DFT results

According to the study of a defect (r²SCAN, against HSE06's band edges), a P_S center in Li4S5Zn3 in I-4m2, #119 has a photon energy at the acceptor emission maximum of 2.06 eV and an E_form (mid-gap Fermi level, growth conditions favoring the defect) of 0.59 eV.